Calculated properties

[PET-OMat-S (machine-learned potential)] monoclinic ordered PdNiGe0.5Si1.5 (Pm): shear modulus (Hill average) = 51.83 GPa, Young's modulus (Hill average) = 138.6 GPa
[DFT-PBEsol] SnSF2 (P4/mmm): elastic constant C13 = 1.08 GPa, elastic constant C33 = 165.3 GPa, elastic constant C44 = 19.17 GPa, Poisson's ratio (Hill average) = 0.270, longitudinal speed of sound in a polycrystal = 5.282 km/s, transverse speed of sound in a polycrystal = 2.967 km/s
[DFT-r2SCAN] hexagonal RhCo4Ag (P-6) (remark: doubtful: it includes the strain energy of another functional's geometry): formation energy = 0.20 eV/atom
[rev-vdW-DF2] trigonal TiMo3Se3Te5 (P3m1): density of states within about 0.4 eV of the Fermi level = 0.302 states/eV per atom
[DFT (LDA)] InAgO (P4/mmm): density of states within about 0.2 eV of the Fermi level = 0.227 states/eV per atom, mean Fermi velocity = 5.620 10⁵ m/s, elastic constant C11 = 91.34 GPa, elastic constant C12 = 85.77 GPa, elastic constant C13 = 83.18 GPa, elastic constant C33 = 204.3 GPa
[DFT-PBEsol] trigonal ordered In0.25Al0.75P (P3m1): mean electron effective mass = 0.38 m_e
[DFT-PBE] HfVO4 (P-4m2): largest spin moment on one atom = 1.044 μB
[DFT-PBE] monoclinic GeTi3O8 (C2/m): calculated smallest direct gap = 1.391 eV
[MACE-MPA-0 (machine-learned potential)] orthorhombic Mn2Fe3Pt4Ni3 (Amm2), -1.5% [001] uniaxial strain: energy relative to the unstrained cell = 2.462 meV/atom, uniaxial stress, positive in tension = -4.077 GPa
[DFT-PBE] monoclinic ordered Si2.5Ge0.5N4 (Cc): volume = 11.0 Å³/atom
[MACE-MPA-0 (machine-learned potential)] cubic CsKO (F-43m), (111) biaxial strain, ε∥ = +1.6%, ε⊥ = 0: energy relative to the unstrained cell = 2.070 meV/atom, mean in-plane stress, positive in tension = 0.690 GPa
[TPSS] monoclinic ZrPd3Si2Ge2 (Pm) (remark: doubtful: it includes the strain energy of another functional's geometry): formation energy = -0.41 eV/atom
[DFT (LDA)] monoclinic Fe2GaAs (P2_1), (001) biaxial strain, ε = -1%: lattice constant a = 4.496 Å, lattice constant b = 4.494 Å, lattice constant c = 4.635 Å, density = 9.098 g/cm³, mean distance to the nearest neighbour = 2.299 Å, shortest distance from Ga to its first shell of neighbours = 2.338 Å
[DFT-r2SCAN] LiFe2IO6 (P-31m): net magnetic moment = 0.00 μB/atom
[DFT-r2SCAN] monoclinic ordered In0.75Al0.25N (Pm), (100) biaxial strain, ε = +1.5%: hole mass (harmonic mean over directions) = 0.273 m_e, energy relative to the unstrained cell = 5.556 meV/atom, mean in-plane stress, positive in tension = 4.270 GPa
[MACE-MPA-0+D3(BJ) (machine-learned potential)] thortveitite-type Mg2As2O7 (C2/m): formation energy = -2.06 eV/atom